{"compound": "amorphous InGaZnO_x (In/Ga/Zn molar ratio 2/3/1)", "system": "O atom (bonded to 2 Ga and 1 Zn; to 3 Ga without the defect; 2.54 Å from the defect) at an O vacancy (charge 0; the missing O was bonded to 2 In, 1 Ga and 1 Zn; nearest metals Zn at 1.4 Å, In at 1.8 Å, In at 2.3 Å, Ga at 2.7 Å and Ga at 3.8 Å)", "method": "DFT-r2SCAN", "remark": "such values missed their lab check; a learned potential made the glass; the sign means little, as η is near 1", "quadrupole coupling C_Q of ¹⁷O [MHz]": 3.42, "field-gradient asymmetry η": 0.98}
{"compound": "InGaZnO₄:I (R3m, 6.25% substitution on the O site, [I] = 3.1×10²¹ cm⁻³)", "system": "Ga and Zn in separate layers, periodic neutral dopants, site beside 1 Ga and 3 Zn, undoped r2SCAN lattice, no SOC", "method": "HSE06 on r²SCAN geometries", "remark": "not checked against measurements; the structure may be peculiar to so small a cell; its carriers are neither clearly free nor bound; the valence band edge is ill-defined", "calculated mean energy of the impurity band in the gap (above the valence band edge) [eV]": 0.22, "calculated bottom of the impurity band in the gap (above the valence band edge) [eV]": -0.01, "calculated top of the impurity band in the gap (above the valence band edge) [eV]": 0.38, "filling of the impurity band in the gap [%]": 100, "share on I of the impurity band in the gap [%]": 36, "share on I's neighbors of the impurity band in the gap [%]": 10}
{"compound": "MoO₂(acac)2* → MoO(acac)2* + O* on Mo(321) with 5.4 Al/nm² preadsorbed", "system": "1.67 nm² cell, acac: acetylacetonate", "method": "harmonic transition-state theory on r²SCAN+rVV10//rev-vdW-DF2", "remark": "the same calculation in rev-vdW-DF2 missed its lab check on clean surfaces' barriers; may be too fast, as any rise to the separated fragments isn't counted", "log10 of the forward rate constant in s⁻¹ (200 °C)": 0.2, "log10 of the forward rate constant in s⁻¹ (300 °C)": 2.8, "log10 of the forward rate constant in s⁻¹ (400 °C)": 4.5, "log10 of the reaction probability per collision from the gas (300 °C)": 0.0}
{"compound": "amorphous In-Ga-Zn oxide (In:Ga:Zn = 5:1:6)", "system": "O atom (bonded to 2 In and 2 Zn; 3.18 Å from the defect) at an O vacancy holding two H (charge +2; as one H on metal and a hydroxyl; the missing O was bonded to 1 In and 2 Zn; nearest metals Zn at 1.9 Å, Zn at 2.0 Å, In at 2.2 Å, Zn at 2.7 Å and Zn at 3.1 Å)", "method": "DFT-r2SCAN", "remark": "such values missed their lab check; a learned potential made the glass", "quadrupole coupling C_Q of ¹⁷O [MHz]": 1.84, "field-gradient asymmetry η": 0.74}
{"compound": "monoclinic ZrO₂", "space_group": "P2₁/c, #14", "system": "point defect Se_{O}, charge +3, spin 1/2, on the O site with 3 Zr at a mean 2.09 Å, about C1 symmetry, nucleus: O with 1 Se at 2.04 Å and 3 Zr at 2.15 to 2.35 Å, 2.04 Å from the atom with the most spin", "method": "r²SCAN on HSE06 geometries", "remark": "this charge is never the stable one; in a test radical the isotropic part was over 25% off the all-electron value", "isotropic ¹⁷O hyperfine coupling a [MHz]": -28.7, "axial ¹⁷O hyperfine coupling b (A∥ = a + 2b) [MHz]": -18.1}
{"compound": "cubic diamond (C)", "system": "point defect Pd_{C}, charge -2, spin 1, about C3v symmetry, nucleus: C with 3 C at 1.47 to 1.49 Å and 1 Pd at 1.88 Å, 1.88 Å from the atom with the most spin, mean of 3 alike", "method": "DFT-HSE06", "isotropic ¹³C hyperfine coupling a [MHz]": 17.8, "axial ¹³C hyperfine coupling b (A∥ = a + 2b) [MHz]": 15.7, "net spin on the atom (in its Voronoi cell) [electrons]": 0.254, "net s spin on the atom (in its PAW sphere) [electrons]": 0.010, "net p spin on the atom (in its PAW sphere) [electrons]": 0.165}
{"compound": "the reaction WCl6(g) + B2H6(g) → W(s) + 2 BCl3(g) + 3 H2(g)", "method": "r²SCAN+rVV10//rev-vdW-DF2", "remark": "this method missed its lab check, putting depositions too far uphill", "electronic reaction energy [eV]": -1.52, "reaction free energy with each gas at 1 bar (200 °C) [eV]": -3.73, "reaction free energy with each gas at 1 bar (300 °C) [eV]": -4.10, "reaction free energy with each gas at 1 bar (400 °C) [eV]": -4.48}
{"compound": "bare (100) face of TiN", "system": "C atom (in C2H6Al; bonded to 3 H and Al; one of 2 alike) of the adsorbed product of the step AlMe3 → AlMe2* + Me*, surface coverage 0.86 nm⁻²", "method": "r²SCAN ΔSCF on r²SCAN+rVV10 geometries", "remark": "its lab check passed, but had no case like this; the program warned about the relaxation's electronic state; the product may have lower forms", "core-level C 1s binding energy (from the Fermi level, calibrated to one measured line) [eV]": 284.24}